Relaxed structures from a DFT study of these cases:
- the reaction Hf(CH3COO)3* + F* + CH3COOH(g) → Hf(CH3COO)4* + HF(g) at a top Hf atom (originally bonded to 6 F; already out on the surface, 6.3 Å from its lattice site) on fluorinated monoclinic HfO2(-111), with 18.3 F per nm²
- the reaction Hf(CH3COO)4* → Hf vacancy + Hf(CH3COO)4(g) at a top Hf atom (originally bonded to 6 F; already out on the surface, 6.3 Å from its lattice site) on fluorinated monoclinic HfO2(-111), with 18.3 F per nm²
- the reaction Hf* + 4 F* → Hf vacancy + HfF4(g) at a top Hf atom (originally bonded to 6 F; already out on the surface, 6.3 Å from its lattice site) on fluorinated monoclinic HfO2(-111), with 18.3 F per nm²
- the reaction Hf* + 4 F* + 4 CH3COOH(g) → Hf vacancy + Hf(CH3COO)4(g) + 4 HF(g) at a top Hf atom (originally bonded to 6 F; already out on the surface, 6.3 Å from its lattice site) on fluorinated monoclinic HfO2(-111), with 18.3 F per nm²
- a top Hf atom (originally bonded to 6 F; already out on the surface, 6.3 Å from its lattice site) carrying 3 CH3COO (the surface has 3 F fewer) on fluorinated monoclinic HfO2(-111), with 18.3 F per nm²
- a top Hf atom (originally bonded to 6 F; already out on the surface, 6.3 Å from its lattice site) carrying 4 CH3COO (the surface has 4 F fewer) on fluorinated monoclinic HfO2(-111), with 18.3 F per nm²

They can include metastable forms and reference structures, such as a clean host or a free molecule. Learned potentials proposed many of the starting structures, and made any amorphous part.

A slab (C8F44H12Hf36O56), relaxed in r2SCAN+rVV10 with the first 48 atoms held:
156
Lattice="11.8704 0 0 -4.9449 11.0328 0 0 0 30" pbc="T T F"
F 9.338 1.95 6.002
F 3.736 5.632 6
F -1.868 9.308 6
F 6.496 1.331 6.55
F 0.893 5.012 6.549
F 7.156 8.689 6.55
F 2.478 2.904 6.79
F 8.741 6.584 6.793
F 3.136 10.257 6.793
F -0.059 2.375 6.91
F 6.208 6.051 6.912
F 0.603 9.726 6.913
F 7.902 3.656 7.112
F 2.297 7.333 7.113
F -3.308 11.009 7.113
F 10.588 0.273 7.436
F 4.982 3.952 7.436
F -0.624 7.63 7.437
O 4.238 0.622 7.831
Hf 9.644 2.478 7.787
O -1.368 4.301 7.831
Hf 4.039 6.155 7.787
O 4.898 7.978 7.832
Hf -1.566 9.832 7.787
Hf 6.326 0.195 8.047
Hf 0.721 3.875 8.045
Hf 6.986 7.552 8.046
Hf 3.796 2.488 8.232
Hf -1.809 6.166 8.234
Hf 4.457 9.844 8.233
F 8.348 0.873 8.5
F 2.743 4.551 8.499
F -2.862 8.229 8.502
Hf 0.484 0.349 8.714
Hf 6.749 4.027 8.713
Hf 1.143 7.705 8.713
F 1.806 2.053 8.871
O 5.873 2.157 8.941
F 8.072 5.729 8.873
O 0.267 5.835 8.941
F 2.467 9.407 8.875
O 6.533 9.512 8.942
O -0.677 2.062 9.205
O 5.588 5.74 9.205
O -0.017 9.419 9.206
O 8.494 3.226 9.455
O 2.889 6.904 9.455
O -2.716 10.583 9.456
O 3.789 2.926 10.172
O -1.798 6.551 10.195
O 4.476 10.262 10.166
O 6.564 0.188 10.452
O 0.969 3.873 10.514
O 7.296 7.577 10.513
O 0.234 0.224 10.791
O 6.47 3.947 10.821
O 0.88 7.626 10.822
Hf 5.44 1.988 11.117
Hf -0.103 5.647 11.134
Hf 6.171 9.333 11.119
O 4.887 7.784 11.247
O 4.176 0.419 11.287
Hf -0.343 2.247 11.279
Hf 6 6.008 11.304
Hf 0.375 9.675 11.327
O 9.547 1.691 11.441
Hf 8.501 3.495 11.488
O -1.363 4.049 11.469
O 4.053 5.377 11.533
Hf 2.945 7.167 11.484
Hf -2.678 10.811 11.519
O -1.567 9.048 11.564
Hf 8.323 0.12 11.667
Hf 2.764 3.822 11.741
Hf -2.823 7.441 11.781
O 1.732 1.899 12.018
O 8.056 5.56 12.001
O 2.455 9.234 12.008
O 7.142 1.862 12.3
O 1.693 5.627 12.316
O -3.94 9.25 12.416
O 5.106 10.244 12.628
O 4.378 2.851 12.692
O -1.155 6.537 12.664
O -0.438 1.45 13.243
O 6.051 6.286 13.357
O 0.538 10.121 13.367
O 8.473 3.596 13.492
O 3.321 7.394 13.553
O 2.556 0.001 13.678
O 8.089 0.13 13.883
O 2.28 3.649 13.888
F 0.867 7.557 13.88
Hf 1.385 1.734 14.044
O -3.163 7.169 14.024
Hf 7.712 5.369 14.14
Hf 2.273 9.176 14.101
F 6.176 3.783 14.227
F 0.144 5.035 14.229
Hf 10.216 0.136 14.434
F 6.333 8.687 14.408
Hf 7.558 2.078 14.48
F 5.442 1.422 14.573
Hf 2.01 5.786 14.607
Hf 4.222 3.35 14.747
Hf -1.076 6.77 14.714
Hf -3.42 9.173 14.681
O -1.375 8.76 14.767
O 4.014 5.318 14.888
F -2.063 4.93 15.046
Hf 4.938 7.172 15.007
F -4.552 10.977 14.969
O 9.522 1.904 15.099
F 4.134 9.292 15.077
Hf -0.658 10.662 15.083
F 3.037 1.758 15.436
F 0.171 2.551 15.461
F 6.666 6.054 15.738
F 1.141 9.604 15.717
F 2.765 7.375 15.796
F 7.932 3.744 15.852
F 0.505 6.607 15.986
F -2.484 10.431 16.106
O 7.255 1.266 16.399
O 1.995 4.524 16.366
F 7.804 8.543 16.363
F 4.966 3.222 16.521
O 5.42 10.83 16.545
Hf 10.084 3.244 16.56
O -1.996 6.829 16.663
F 4.67 0.214 16.865
F 5.077 7.545 16.876
C 1.208 4.063 17.244
O -0.046 4.245 17.228
C 10.95 0.379 17.505
C 7.637 1.573 17.568
O 11.043 1.64 17.61
C -2.519 6.162 17.597
O 9.382 4.893 17.674
O 8.646 2.303 17.806
H 2.046 2.261 17.918
H -4.219 10.317 18.173
C 1.825 3.25 18.334
H 7.576 6.984 18.324
C 6.649 10.559 18.542
H 2.775 3.689 18.632
H 6.112 9.616 18.63
H 1.706 11.019 18.56
C 6.85 1.046 18.714
H 5.876 1.54 18.69
C 8.612 6.893 18.666
H -2.861 7.898 18.784
H 1.144 3.133 19.172
H 11.677 0.051 19.49
H 8.629 6.332 19.597
H 7.355 1.233 19.657

A slab (C8F44H12Hf36O56), relaxed in r2SCAN+rVV10 with the first 48 atoms held:
156
Lattice="11.8704 0 0 -4.9449 11.0328 0 0 0 30" pbc="T T F"
F 9.338 1.95 6.002
F 3.736 5.632 6
F -1.868 9.308 6
F 6.496 1.331 6.55
F 0.893 5.012 6.549
F 7.156 8.689 6.55
F 2.478 2.904 6.79
F 8.741 6.584 6.793
F 3.136 10.257 6.793
F -0.059 2.375 6.91
F 6.208 6.051 6.912
F 0.603 9.726 6.913
F 7.902 3.656 7.112
F 2.297 7.333 7.113
F -3.308 11.009 7.113
F 10.588 0.273 7.436
F 4.982 3.952 7.436
F -0.624 7.63 7.437
O 4.238 0.622 7.831
Hf 9.644 2.478 7.787
O -1.368 4.301 7.831
Hf 4.039 6.155 7.787
O 4.898 7.978 7.832
Hf -1.566 9.832 7.787
Hf 6.326 0.195 8.047
Hf 0.721 3.875 8.045
Hf 6.986 7.552 8.046
Hf 3.796 2.488 8.232
Hf -1.809 6.166 8.234
Hf 4.457 9.844 8.233
F 8.348 0.873 8.5
F 2.743 4.551 8.499
F -2.862 8.229 8.502
Hf 0.484 0.349 8.714
Hf 6.749 4.027 8.713
Hf 1.143 7.705 8.713
F 1.806 2.053 8.871
O 5.873 2.157 8.941
F 8.072 5.729 8.873
O 0.267 5.835 8.941
F 2.467 9.407 8.875
O 6.533 9.512 8.942
O -0.677 2.062 9.205
O 5.588 5.74 9.205
O -0.017 9.419 9.206
O 8.494 3.226 9.455
O 2.889 6.904 9.455
O -2.716 10.583 9.456
O 3.79 2.924 10.17
O -1.794 6.556 10.191
O 4.474 10.26 10.171
O 6.575 0.188 10.453
O 0.968 3.88 10.515
O 7.289 7.574 10.507
O 0.227 0.226 10.799
O 6.469 3.943 10.82
O 0.888 7.626 10.827
Hf 5.441 1.985 11.112
Hf -0.103 5.65 11.135
Hf 6.171 9.34 11.131
O 4.187 0.413 11.275
Hf -0.334 2.26 11.287
Hf 5.993 6.005 11.296
O 4.887 7.789 11.266
Hf 0.386 9.674 11.333
O 9.548 1.697 11.451
Hf 8.502 3.495 11.489
O -1.371 4.059 11.452
O 4.038 5.372 11.512
Hf 2.946 7.164 11.488
Hf -2.67 10.805 11.507
O -1.553 9.04 11.559
Hf 8.331 0.121 11.672
Hf 2.758 3.812 11.739
Hf -2.821 7.44 11.766
O 1.733 1.883 11.986
O 8.052 5.561 11.993
O 2.472 9.238 12.026
O 7.135 1.859 12.307
O 1.685 5.619 12.336
O -3.925 9.235 12.396
O 5.141 10.298 12.642
O 4.368 2.846 12.689
O -1.155 6.533 12.666
O -0.456 1.617 13.295
O 6.004 6.214 13.343
O 0.549 10.111 13.372
O 8.452 3.595 13.504
O 3.322 7.382 13.551
O -2.345 11.024 13.642
O 8.099 0.161 13.909
O 2.268 3.627 13.896
F 0.862 7.556 13.88
Hf 1.432 1.694 14.048
O -3.165 7.144 14.014
Hf 7.679 5.369 14.121
Hf 2.29 9.167 14.125
F 6.154 3.772 14.209
F 0.107 5.011 14.246
F 6.355 8.533 14.346
Hf 10.208 0.268 14.427
Hf 7.518 2.082 14.485
F 5.445 1.409 14.565
Hf 1.982 5.782 14.601
Hf 4.214 3.353 14.739
Hf -1.094 6.753 14.715
Hf -3.441 9.12 14.671
F -4.601 10.838 14.699
O -1.384 8.745 14.775
O 3.969 5.315 14.924
Hf 4.922 7.168 15.008
F -2.143 4.961 15.109
F 4.184 9.313 15.057
Hf -0.678 10.647 15.059
O 9.475 1.99 15.184
F 3.111 1.723 15.407
F 0.44 2.156 15.679
F 6.65 6.066 15.73
F 1.15 9.629 15.719
F 2.723 7.434 15.764
F 7.827 3.783 15.878
F 0.486 6.617 15.986
F -2.572 10.456 16.045
O 7.177 1.292 16.435
O 1.907 4.523 16.364
F 7.758 8.534 16.358
F 4.964 3.225 16.514
O 5.548 10.921 16.49
Hf 9.82 3.326 16.696
O -1.998 6.898 16.695
F 4.594 0.14 16.873
F 5.024 7.521 16.883
O -0.197 4.225 17.035
C 1.054 4.055 17.17
C 10.936 0.492 17.512
C 7.409 1.665 17.622
O 10.782 1.733 17.718
C -2.551 6.302 17.652
O 9.256 5.031 17.763
O 8.374 2.433 17.93
H 2.027 2.364 17.953
H -4.108 10.583 18.088
C 1.592 3.29 18.335
H 7.602 7.172 18.452
C 6.756 10.718 18.501
H 6.299 0.141 18.595
H 5.563 1.718 18.58
H 6.319 9.723 18.578
C 6.516 1.201 18.714
C 8.66 7.103 18.723
H 2.403 3.859 18.788
H -2.804 8.109 18.754
H 0.815 3.058 19.056
H 11.764 0.187 19.462
H 6.943 1.432 19.685
H 8.741 6.596 19.682

A slab (C8F44H12Hf36O56), relaxed in r2SCAN+rVV10 with the first 48 atoms held:
156
Lattice="11.8704 0 0 -4.9449 11.0328 0 0 0 30" pbc="T T F"
F 9.338 1.95 6.002
F 3.736 5.632 6
F -1.868 9.308 6
F 6.496 1.331 6.55
F 0.893 5.012 6.549
F 7.156 8.689 6.55
F 2.478 2.904 6.79
F 8.741 6.584 6.793
F 3.136 10.257 6.793
F -0.059 2.375 6.91
F 6.208 6.051 6.912
F 0.603 9.726 6.913
F 7.902 3.656 7.112
F 2.297 7.333 7.113
F -3.308 11.009 7.113
F 10.588 0.273 7.436
F 4.982 3.952 7.436
F -0.624 7.63 7.437
O 4.238 0.622 7.831
Hf 9.644 2.478 7.787
O -1.368 4.301 7.831
Hf 4.039 6.155 7.787
O 4.898 7.978 7.832
Hf -1.566 9.832 7.787
Hf 6.326 0.195 8.047
Hf 0.721 3.875 8.045
Hf 6.986 7.552 8.046
Hf 3.796 2.488 8.232
Hf -1.809 6.166 8.234
Hf 4.457 9.844 8.233
F 8.348 0.873 8.5
F 2.743 4.551 8.499
F -2.862 8.229 8.502
Hf 0.484 0.349 8.714
Hf 6.749 4.027 8.713
Hf 1.143 7.705 8.713
F 1.806 2.053 8.871
O 5.873 2.157 8.941
F 8.072 5.729 8.873
O 0.267 5.835 8.941
F 2.467 9.407 8.875
O 6.533 9.512 8.942
O -0.677 2.062 9.205
O 5.588 5.74 9.205
O -0.017 9.419 9.206
O 8.494 3.226 9.455
O 2.889 6.904 9.455
O -2.716 10.583 9.456
O 3.791 2.928 10.175
O -1.798 6.532 10.173
O 4.478 10.274 10.166
O 6.566 0.214 10.47
O 0.977 3.847 10.488
O 7.289 7.566 10.487
O 0.225 0.234 10.792
O 6.468 3.943 10.819
O 0.87 7.617 10.815
Hf 5.451 2 11.115
Hf -0.074 5.618 11.085
Hf 6.16 9.32 11.092
O 4.875 7.778 11.189
O 4.173 0.427 11.274
Hf -0.343 2.235 11.307
Hf 5.984 5.996 11.308
Hf 0.363 9.68 11.319
O 9.565 1.683 11.469
Hf 8.508 3.494 11.524
O -1.352 4.04 11.461
Hf 2.93 7.16 11.493
Hf -2.69 10.841 11.515
O 4.049 5.367 11.56
O -1.587 9.055 11.57
Hf 8.312 0.126 11.672
Hf 2.743 3.807 11.75
Hf -2.85 7.452 11.701
O 8.049 5.524 12.011
O 2.423 9.24 11.972
O 1.708 1.899 12.054
O 7.183 1.928 12.317
O 1.673 5.594 12.306
O -3.971 9.285 12.382
O -1.131 6.536 12.574
O 5.118 10.213 12.629
O 4.369 2.835 12.678
O 6.08 6.402 13.326
O -0.455 1.473 13.362
O 0.52 10.132 13.354
O 3.373 7.502 13.501
O 8.645 3.62 13.623
O -2.397 11.026 13.674
O 8.075 0.102 13.819
O -3.15 7.255 13.815
O 2.267 3.619 13.931
F 0.877 7.517 13.868
Hf 1.388 1.719 14.14
F 6.224 3.848 14.078
Hf 2.258 9.187 14.085
Hf 7.749 5.414 14.174
F 0.015 4.982 14.256
Hf 5.344 11 14.446
Hf 7.654 2.082 14.518
Hf -1.097 6.824 14.521
F 5.558 1.458 14.559
F 6.353 8.793 14.569
Hf -3.357 9.186 14.6
Hf 4.282 3.385 14.686
Hf 1.912 5.694 14.733
O 3.976 5.346 14.798
O -1.331 8.783 14.757
Hf 4.881 7.179 14.926
F -4.509 10.925 15
F 4.107 9.318 15.133
Hf -0.624 10.712 15.089
O 9.422 1.494 15.39
F 3.219 1.706 15.351
F -2.389 5.588 15.453
F 6.585 6.144 15.658
F 2.629 7.394 15.724
F 1.112 9.617 15.696
O 0.522 2.293 15.918
O 7.75 3.867 15.973
F 0.253 6.592 16.012
F -2.46 10.425 16.107
F -3.59 8.14 16.21
F 1.976 4.667 16.349
F 7.222 1.364 16.397
F 5.023 3.336 16.457
F 4.949 7.493 16.826
O 5.652 10.647 16.768
F 4.725 0.247 16.872
C 0.283 2.256 17.174
C 7.946 4.011 17.231
Hf 9.096 1.166 17.464
H 7.968 6.122 17.542
O 3.125 10.269 17.538
O -0.888 2.229 17.62
H 2.132 1.442 17.817
O 8.519 3.114 17.9
H 6.438 5.342 17.882
H 6.626 8.378 17.924
H 1.988 3.174 18.014
C 7.519 5.228 17.973
H -3.979 9.588 17.989
C 5.928 10.355 18.004
C 1.441 2.236 18.113
C 6.91 9.324 18.383
C 2.434 10.646 18.539
H 1.431 8.783 18.685
H 0.424 10.232 18.927
O 5.327 11.029 18.88
O 7.62 0.777 19.005
H 7.806 5.117 19.014
H 1.104 2.096 19.136
C 1.392 9.773 19.131
H 6.941 9.244 19.466
H 1.525 9.725 20.212

A slab (C8F44H12Hf36O56), relaxed in r2SCAN+rVV10 with the first 48 atoms held:
156
Lattice="11.8704 0 0 -4.9449 11.0328 0 0 0 30" pbc="T T F"
F 9.338 1.95 6.002
F 3.736 5.632 6
F -1.868 9.308 6
F 6.496 1.331 6.55
F 0.893 5.012 6.549
F 7.156 8.689 6.55
F 2.478 2.904 6.79
F 8.741 6.584 6.793
F 3.136 10.257 6.793
F -0.059 2.375 6.91
F 6.208 6.051 6.912
F 0.603 9.726 6.913
F 7.902 3.656 7.112
F 2.297 7.333 7.113
F -3.308 11.009 7.113
F 10.588 0.273 7.436
F 4.982 3.952 7.436
F -0.624 7.63 7.437
O 4.238 0.622 7.831
Hf 9.644 2.478 7.787
O -1.368 4.301 7.831
Hf 4.039 6.155 7.787
O 4.898 7.978 7.832
Hf -1.566 9.832 7.787
Hf 6.326 0.195 8.047
Hf 0.721 3.875 8.045
Hf 6.986 7.552 8.046
Hf 3.796 2.488 8.232
Hf -1.809 6.166 8.234
Hf 4.457 9.844 8.233
F 8.348 0.873 8.5
F 2.743 4.551 8.499
F -2.862 8.229 8.502
Hf 0.484 0.349 8.714
Hf 6.749 4.027 8.713
Hf 1.143 7.705 8.713
F 1.806 2.053 8.871
O 5.873 2.157 8.941
F 8.072 5.729 8.873
O 0.267 5.835 8.941
F 2.467 9.407 8.875
O 6.533 9.512 8.942
O -0.677 2.062 9.205
O 5.588 5.74 9.205
O -0.017 9.419 9.206
O 8.494 3.226 9.455
O 2.889 6.904 9.455
O -2.716 10.583 9.456
O 3.794 2.921 10.174
O -1.794 6.549 10.169
O 4.469 10.265 10.172
O 6.584 0.2 10.477
O 0.977 3.866 10.497
O 7.267 7.563 10.478
O 0.219 0.235 10.799
O 6.465 3.939 10.821
O 0.89 7.621 10.823
Hf 5.455 1.989 11.115
Hf -0.087 5.629 11.086
Hf 6.158 9.345 11.126
O 4.192 0.416 11.267
Hf -0.333 2.258 11.302
Hf 5.979 5.999 11.3
O 4.874 7.786 11.266
Hf 0.382 9.676 11.328
O -1.369 4.062 11.435
O 9.556 1.7 11.468
Hf 8.499 3.5 11.517
O 4.028 5.364 11.522
Hf 2.939 7.156 11.497
Hf -2.675 10.812 11.504
O -1.559 9.041 11.553
Hf 8.34 0.125 11.687
Hf 2.75 3.796 11.742
Hf -2.859 7.459 11.698
O 1.73 1.873 11.989
O 8.032 5.554 11.987
O 2.466 9.233 12.026
O 7.165 1.907 12.328
O 1.666 5.591 12.339
O -3.945 9.241 12.351
O -1.141 6.552 12.576
O 4.377 2.852 12.686
O 5.152 10.286 12.651
O -0.467 1.69 13.346
O 5.995 6.256 13.348
O 0.538 10.098 13.37
O 8.546 3.648 13.585
O 3.296 7.372 13.564
O -2.309 11.015 13.627
O -3.168 7.201 13.848
O 8.118 0.16 13.887
O 2.254 3.602 13.918
F 0.848 7.522 13.87
Hf 1.442 1.667 14.074
Hf 7.69 5.408 14.143
Hf 2.276 9.156 14.119
F 6.202 3.786 14.201
F 0 4.982 14.208
Hf 10.216 0.28 14.446
F 5.482 1.406 14.535
Hf 7.56 2.084 14.528
Hf -1.134 6.774 14.531
F -4.598 10.78 14.5
Hf 1.905 5.722 14.622
F 6.391 8.5 14.552
Hf 4.248 3.34 14.719
Hf -3.447 9.091 14.689
O -1.389 8.732 14.821
O 3.906 5.284 14.943
Hf 4.871 7.125 15.021
Hf -0.685 10.649 15.047
F 4.134 9.27 15.069
O 9.46 1.907 15.34
F 3.179 1.697 15.376
F -2.396 5.433 15.405
F 6.56 5.974 15.727
F 1.101 9.555 15.706
F 0.589 1.903 15.803
F 2.614 7.348 15.785
F 7.83 3.63 16.009
F 0.249 6.605 15.986
F -2.655 10.469 16.023
O 7.151 0.987 16.333
F 8.205 8.131 16.33
O 1.711 4.526 16.368
O 5.693 10.735 16.411
F 5.028 3.189 16.472
F 4.55 0.104 16.875
O -0.408 4.061 16.856
F 4.967 7.515 16.887
Hf 9.626 3.101 17.092
C 0.832 4.023 17.13
C 11 0.246 17.504
C 7.42 1.051 17.563
O 10.757 1.443 17.805
O 8.904 4.919 17.975
H 1.743 10.128 17.986
O 8.174 1.951 18.052
H 1.84 2.457 18.084
H -4.009 10.419 18.115
C 1.328 3.377 18.378
H 6.462 9.397 18.396
C 6.868 0.035 18.5
C 6.82 10.425 18.454
H 5.898 0.399 18.849
H 2.075 4.024 18.839
H 0.518 3.146 19.062
C 9.389 4.659 19.13
O 10.03 3.576 19.257
H 2.59 10.952 19.351
H 6.772 10.826 19.462
H -2.451 6.615 19.926
C 9.175 5.605 20.255
H 8.113 5.6 20.508
H -2.107 5.32 21.122

A slab (C8F44H12Hf36O56), relaxed in r2SCAN+rVV10 with the first 48 atoms held:
156
Lattice="11.8704 0 0 -4.9449 11.0328 0 0 0 30" pbc="T T F"
F 9.338 1.95 6.002
F 3.736 5.632 6
F -1.868 9.308 6
F 6.496 1.331 6.55
F 0.893 5.012 6.549
F 7.156 8.689 6.55
F 2.478 2.904 6.79
F 8.741 6.584 6.793
F 3.136 10.257 6.793
F -0.059 2.375 6.91
F 6.208 6.051 6.912
F 0.603 9.726 6.913
F 7.902 3.656 7.112
F 2.297 7.333 7.113
F -3.308 11.009 7.113
F 10.588 0.273 7.436
F 4.982 3.952 7.436
F -0.624 7.63 7.437
O 4.238 0.622 7.831
Hf 9.644 2.478 7.787
O -1.368 4.301 7.831
Hf 4.039 6.155 7.787
O 4.898 7.978 7.832
Hf -1.566 9.832 7.787
Hf 6.326 0.195 8.047
Hf 0.721 3.875 8.045
Hf 6.986 7.552 8.046
Hf 3.796 2.488 8.232
Hf -1.809 6.166 8.234
Hf 4.457 9.844 8.233
F 8.348 0.873 8.5
F 2.743 4.551 8.499
F -2.862 8.229 8.502
Hf 0.484 0.349 8.714
Hf 6.749 4.027 8.713
Hf 1.143 7.705 8.713
F 1.806 2.053 8.871
O 5.873 2.157 8.941
F 8.072 5.729 8.873
O 0.267 5.835 8.941
F 2.467 9.407 8.875
O 6.533 9.512 8.942
O -0.677 2.062 9.205
O 5.588 5.74 9.205
O -0.017 9.419 9.206
O 8.494 3.226 9.455
O 2.889 6.904 9.455
O -2.716 10.583 9.456
O 3.807 2.914 10.185
O -1.79 6.601 10.174
O 4.474 10.275 10.177
O 6.609 0.195 10.497
O 1.013 3.882 10.507
O 7.26 7.573 10.505
O 0.213 0.264 10.799
O 6.474 3.942 10.82
O 0.869 7.61 10.812
Hf 5.507 1.984 11.116
Hf -0.118 5.659 11.123
Hf 6.126 9.345 11.129
O 4.202 0.42 11.229
Hf -0.286 2.316 11.234
O 4.848 7.773 11.238
O -1.389 4.088 11.253
Hf 5.982 6.001 11.298
Hf 0.383 9.675 11.273
Hf 8.529 3.498 11.529
Hf 2.922 7.144 11.494
Hf -2.674 10.849 11.474
O 9.671 1.697 11.572
O 4.028 5.353 11.582
O -1.559 9.051 11.578
Hf -2.853 7.47 11.733
Hf 8.38 0.123 11.757
Hf 2.768 3.773 11.776
O 1.747 1.834 12.028
O 8.024 5.555 11.995
O 2.415 9.18 12.018
O 7.254 1.916 12.316
O -3.959 9.296 12.331
O 1.62 5.596 12.363
O 4.45 2.786 12.697
O -1.204 6.488 12.669
O 5.112 10.183 12.691
F -0.084 2.817 13.296
O 6.03 6.371 13.332
O 0.496 10.146 13.32
O 8.738 3.704 13.581
O 3.274 7.356 13.605
O -2.312 11.012 13.594
O 3.065 11.007 13.832
O 2.407 3.676 13.916
O -3.235 7.38 13.876
F 0.693 7.578 13.997
Hf 7.695 5.371 14.116
Hf 2.198 9.124 14.118
O 0.2 0.146 14.239
Hf 1.451 1.723 14.161
F 9.911 1.734 14.363
O 6.406 3.79 14.357
F 6.259 8.757 14.547
Hf -3.561 9.424 14.486
Hf 7.82 2.136 14.578
Hf 2.013 5.684 14.601
Hf 4.52 3.41 14.678
F -0.016 5.302 14.735
Hf -1.294 6.958 14.663
Hf 5.136 10.81 14.737
F 5.8 1.376 14.843
O -1.519 8.958 14.816
Hf -0.623 10.744 14.854
O 4.049 5.32 14.95
Hf 4.933 7.105 14.974
F 3.384 1.678 15.1
F 3.975 9.119 15.286
F 9.31 5.578 15.474
F 6.668 6.144 15.731
F 1.064 9.735 15.708
F 2.28 7.382 15.78
F 8.575 0.697 16.015
O 0.833 2.19 16.044
F -2.731 10.818 15.998
F 8.05 3.165 16.197
F 1.887 4.83 16.341
O 8.025 8.501 16.365
F 5.947 10.544 16.48
O 4.654 3.177 16.729
O -0.634 7.231 16.656
F 4.495 0.23 16.876
F 4.8 7.303 16.886
C 0.439 1.986 17.242
H -0.91 3.623 17.19
H 10.216 2.036 17.362
C -0.469 8.098 17.579
C 7.941 8.602 17.628
C -0.81 2.657 17.681
O -1.236 9.084 17.724
C 4.102 3.092 17.874
O 1.066 1.24 18.034
H 8.037 6.518 17.99
H 1.551 8.402 18.031
Hf 2.814 0.029 18.086
H 6.464 7.245 18.24
O 3.457 2.086 18.261
H 3.718 5.109 18.298
O -3.687 9.67 18.26
C 7.535 7.396 18.398
C 0.69 7.915 18.5
H 0.935 6.86 18.6
H -0.842 2.744 18.764
C 4.241 4.274 18.772
H 5.293 4.556 18.83
H 7.747 7.528 19.455
H 0.5 8.386 19.461
H 3.832 4.076 19.758
F -1.666 10.904 19.911

A slab (C8F44H12Hf36O56), relaxed in r2SCAN+rVV10 with the first 48 atoms held:
156
Lattice="11.8704 0 0 -4.9449 11.0328 0 0 0 30" pbc="T T F"
F 9.338 1.95 6.002
F 3.736 5.632 6
F -1.868 9.308 6
F 6.496 1.331 6.55
F 0.893 5.012 6.549
F 7.156 8.689 6.55
F 2.478 2.904 6.79
F 8.741 6.584 6.793
F 3.136 10.257 6.793
F -0.059 2.375 6.91
F 6.208 6.051 6.912
F 0.603 9.726 6.913
F 7.902 3.656 7.112
F 2.297 7.333 7.113
F -3.308 11.009 7.113
F 10.588 0.273 7.436
F 4.982 3.952 7.436
F -0.624 7.63 7.437
O 4.238 0.622 7.831
Hf 9.644 2.478 7.787
O -1.368 4.301 7.831
Hf 4.039 6.155 7.787
O 4.898 7.978 7.832
Hf -1.566 9.832 7.787
Hf 6.326 0.195 8.047
Hf 0.721 3.875 8.045
Hf 6.986 7.552 8.046
Hf 3.796 2.488 8.232
Hf -1.809 6.166 8.234
Hf 4.457 9.844 8.233
F 8.348 0.873 8.5
F 2.743 4.551 8.499
F -2.862 8.229 8.502
Hf 0.484 0.349 8.714
Hf 6.749 4.027 8.713
Hf 1.143 7.705 8.713
F 1.806 2.053 8.871
O 5.873 2.157 8.941
F 8.072 5.729 8.873
O 0.267 5.835 8.941
F 2.467 9.407 8.875
O 6.533 9.512 8.942
O -0.677 2.062 9.205
O 5.588 5.74 9.205
O -0.017 9.419 9.206
O 8.494 3.226 9.455
O 2.889 6.904 9.455
O -2.716 10.583 9.456
O 3.799 2.909 10.187
O -1.793 6.589 10.172
O 4.473 10.296 10.172
O 6.611 0.189 10.495
O 1.005 3.871 10.518
O 7.261 7.559 10.486
O 0.21 0.265 10.803
O 6.485 3.943 10.815
O 0.881 7.623 10.819
Hf 5.485 1.99 11.107
Hf -0.113 5.662 11.126
Hf 6.148 9.326 11.101
O 4.208 0.424 11.249
O 4.854 7.775 11.222
Hf -0.271 2.307 11.255
O -1.384 4.079 11.282
Hf 5.974 5.998 11.289
Hf 0.381 9.677 11.297
Hf 8.542 3.498 11.518
Hf 2.925 7.15 11.502
Hf -2.68 10.844 11.477
O 9.665 1.687 11.632
O 4.024 5.364 11.552
O -1.561 9.046 11.551
Hf 8.371 0.098 11.745
Hf -2.841 7.472 11.736
Hf 2.769 3.785 11.797
O 1.759 1.839 12.046
O 8.023 5.55 11.998
O 2.429 9.211 12.057
O 7.234 1.899 12.301
O 1.634 5.599 12.338
O -3.967 9.273 12.308
O -1.202 6.506 12.649
O 5.079 10.141 12.65
O 4.506 2.878 12.699
F -0.17 2.641 13.336
O 5.991 6.329 13.336
O 0.478 10.063 13.359
O -2.273 10.947 13.532
O 8.706 3.679 13.6
O 3.278 7.354 13.595
O 2.393 3.675 13.919
O -3.238 7.37 13.896
O 8.054 0.031 13.966
F 0.716 7.526 14.003
Hf 7.681 5.409 14.096
O 0.183 0.106 14.159
Hf 1.476 1.655 14.198
Hf 2.171 9.095 14.164
Hf 7.707 2.127 14.456
F -0.022 5.169 14.516
Hf -3.532 9.402 14.513
O 6.449 3.808 14.568
Hf 1.971 5.673 14.622
F 6.264 8.748 14.552
Hf 5.201 10.77 14.628
F 5.707 1.352 14.686
Hf 4.505 3.42 14.717
Hf -1.265 6.884 14.692
F 9.763 1.692 14.831
Hf -0.677 10.707 14.92
F 3.4 1.689 15.037
O 4.022 5.32 14.999
Hf 4.904 7.104 15.007
O -1.527 8.9 14.95
F 3.997 9.137 15.265
F 9.284 5.509 15.465
F 6.703 6.235 15.722
F 1.094 9.793 15.749
F 2.34 7.424 15.762
F -2.831 10.963 15.775
O 0.753 2.318 15.966
F 7.698 2.068 16.375
F 1.792 4.877 16.354
F -0.386 6.899 16.408
O -3.905 8.745 16.455
F 5.673 10.654 16.493
O 4.61 3.112 16.732
F 4.338 0.186 16.878
F 4.815 7.317 16.911
C 0.824 2.297 17.244
H 10.635 2.496 17.645
H -0.312 3.996 17.698
C -3.898 9.072 17.695
O 1.791 1.785 17.844
C -0.295 2.94 17.98
C 4.788 3.051 17.998
H 1.228 8.191 18.146
O -3.508 10.188 18.115
H 6.702 3.879 18.207
H 5.402 5.065 18.259
H 7.911 7.094 18.43
H 6.376 7.941 18.461
C 5.698 4.07 18.597
C 7.447 8.057 18.648
Hf 3.121 0.333 18.656
O 4.247 2.187 18.717
O -1.2 9.282 18.688
H -0.177 2.83 19.053
C -0.024 9.579 19.102
C 1.037 8.546 19.163
O 0.175 10.792 19.406
H 1.947 8.946 19.6
H 5.702 4.004 19.681
H 0.677 7.686 19.729
H 7.63 8.358 19.675
F 2.552 0.52 20.446
